Calculated properties

| Crystal | Symmetry | Functional | Remark | Result |
|---|---|---|---|---|
| K₄Au₄Se₇S | Imm2, no. 44 | HSE | - | mean bond length at the S site for 2-fold coordination 2.371 Å |
| La₄GeSb | P2₁/m, no. 11 | SevenNet-l3i5 (machine-learned potential) | doubtful: it relaxed to a cell whose proportions differ from the given one's by over 8% | formation energy -0.77 eV per atom |